zinc-blende GaAs, Os(Ga) defect, charge 0, spin 1/2, about C3v symmetry, nucleus: As with 1 Os at 2.38 Å and 3 Ga at 2.46 to 2.49 Å, 2.38 Å from the atom with the most spin, mean of 3 alike; HSE06 (remark: sensitive to the k-mesh; rough, as it's sensitive to the k-mesh; the isotropic part lacks core polarization; in a test radical the isotropic part was over 25% off the all-electron value); A_iso(⁷⁵As): -18.1 MHz; ⁷⁵As anisotropic hyperfine constant b (A∥ = a + 2b): -3.57 MHz